1. second activated complex formed as F⁻ breaks the Mo–O bond of MoO2(OH)-OMoO2OH (a cluster mimicking MoO3) in aqueous solution, 1 further explicit water, etchant at 1 mol/L, a path on which the metal first binds the new group; at this point: Mo-O breaks and 2 H transfers: ωB97M-V/SMD//B3LYP-D4 Mo-O Wiberg bond order (bond to the leaving group) 0.14, intrinsic atomic orbital charge on the central Mo 1.93 e, intrinsic atomic orbital charge on the leaving O -0.78 e